First-principles data

hybrid DFT (HSE06) predicts that Na2 Ni3 Se4 in Fmmm has a volume of 20.7 Å³ per atom.
PBEsol+DMFT predicts that Ni5 Ru1 Sn2 in I4/mmm has a largest lasting moment of a d shell in the paramagnet of 0.330 μB, a largest instantaneous moment of a d shell of 1.486 μB and a mass enhancement of the quasiparticles of 1.668.